Calculated properties

MgPd15Sb4 [P4/mmm] / r²SCAN / atomic volume 16 A^3/atom
C₂H₃Cl₃GaN [Pnma] / r²SCAN+rVV10 / electron occupation of the 2p subshell per nitrogen atom 3.6 / occupied N 2p band center relative to the valence band maximum -3.75 eV / electron occupation of the 1s subshell per hydrogen atom 0.6 / occupied H 1s band center relative to the valence band maximum -4.35 eV / electron occupation of the 3p subshell per chlorine atom 5.4 / occupied Cl 3p band center relative to the valence band maximum -0.90 eV
CaAgAu4In2 [R-3m] / r²SCAN / unscreened intraband plasma energy 6.45 eV / minimum principal-axis bare plasma energy ħω_p,min 5.45 eV / lowest plasmon frequency 10.59 eV / plasmonic quality factor −ε_1/ε_2 at 633 nm 1.5 / solar absorptance of an opaque sample 24 % / visible transmittance T_vis at a film thickness of 10 nm 34 %
Ca3Th2HfP6 [C2/m] / r²SCAN / effective mass of electrons 0.27 m0
Sr₃PtI₃ [P2₁/m] / r²SCAN+rVV10 / ⟨q_Bader⟩(Sr) 1.43 e / ⟨q_Bader⟩(Pt) -1.90 e / ⟨q_Bader⟩(I) -0.80 e
Sc₁₂MgCo₅ [Immm] / r²SCAN / formation energy from the elements -0.1 eV atom⁻¹
Tl₂CdBr₈ [C2/m] / r²SCAN+rVV10 / effective mass of electrons along the crystallographic a axis 0.28 m0 / electron effective mass along b 0.41 m0 / conduction-band effective mass normal to the (001) plane 0.77 m0
AgZrF₆ [P1̄] / r²SCAN / net magnetization 0.0 μB/atom